Crystal	Symmetry	System	Functional	Computed smallest direct gap [eV]
Al4NP3	Amm2	using the Ga4NP3 cell parameters	HSE	0.490